## tetragonal BaPtSn3 (I4mm), neutral platinum antisite on the tin site (9-fold site), calculated in a cell of 25 atoms
rev-vdW-DF2 results
near-Fermi-level density of states (DOS, window half-width ≈ 0.4 eV): 0.392 states/eV per atom

## orthorhombic Cu2FeSiS4 (Pmn2_1), germanium-on-silicon substitution, 1 in every 4 substituted
WC results
total spin magnetic moment of the cell: 16 μB
highest spin magnetic moment among all atomic sites: 3.065 μB

## rhombohedral ordered Hf0.5Zr0.5Cu3 (11-20) (R-3), t_film = 11.1 Å
r²SCAN+D3(BJ)-ATM results
remark: doubtful: it includes the strain energy of another functional's geometry
surface formation energy: 2.11 J m⁻²

## rhombohedral Rb2O (11-20) (R-3m), t_film = 8.3 Å
MGGAC results
valence band maximum below the vacuum level: 1.78 eV

## In6TeSeF14 (Cm)
r²SCAN+D3(BJ) results
remark: doubtful: it includes the strain energy of another functional's geometry
ΔE_f: -2.32 eV per atom

## double perovskite Sr2AlNbO6, rubidium-on-strontium substitution, 1 in every 8 substituted
rMS-RPBEl results
remark: doubtful: it includes the strain energy of another functional's geometry
ΔE_sub: 5.08 eV

## hexagonal AuAg (P-6m2)
LDA results
near-Fermi-level density of states (DOS, window half-width ≈ 0.4 eV): 0.289 states/eV per atom

## rhombohedral Mg4Pt2Ag (0001) (R-3m), t_film = 14.2 Å
TM results
electron work function: 3.26 eV

## tetragonal Ti2Ag (I4/mmm), platinum-on-titanium substitution, 1 in every 18 substituted
WC results
near-Fermi-level density of states (DOS, window half-width ≈ 0.4 eV): 0.898 states/eV per atom

## hexagonal ordered Ta0.5Nb0.5Mo2P3 (P-6m2), arsenic-on-phosphorus substitution (next to 3 Mo and 3 Ta), 1 in every 18 substituted
r2SCAN results
near-Fermi-level density of states (DOS, window half-width ≈ 0.4 eV): 0.432 states/eV per atom

## SrSn4 (C2/c), Sb substituting for Sn (11-fold site), 1 in 24
r2SCAN results
near-Fermi-level density of states (DOS, window half-width ≈ 0.4 eV): 0.448 states/eV per atom

## trigonal Hf2SnSe6 (P-31m), free-standing 2D crystal, layer count 3
r²SCAN+D3(BJ) results
valence band maximum below the vacuum level: 6.11 eV